rev-vdW-DF2 run on Nb on W's site in free-standing monolayer WSe2 (2H) under 2% biaxial tension (remark: a carrier spreads over the cell; not checked against measurements) finished: formation energy when neutral (from bcc Nb and bcc W) = -0.91 eV
rev-vdW-DF2 run on free-standing 2H-WS₂ monolayer with Si at the W site (remark: not checked against measurements) finished: formation energy when neutral (from diamond-structure Si and bcc W) = 4.18 eV
rev-vdW-DF2 run on free-standing 2H-MoS₂ monolayer with Ba at the Mo site (remark: the same atoms are lower as another defect; not checked against measurements) finished: formation energy when neutral (from bcc Ba and bcc Mo) = 5.34 eV